Simulation summary

The (11-20) surface of Hf3ZrCN2 (space group R3m) (4.8 Å film) was studied in r²SCAN, where its density of states within about 0.2 eV of the Fermi level equals 0.548 states/eV per atom.
A (010)-oriented surface of MoNb₃Ta (space group #2) (10.3 Å thick film) was studied in r²SCAN, where its density of states within about 0.2 eV of the Fermi level equals 1.003 states/eV per atom.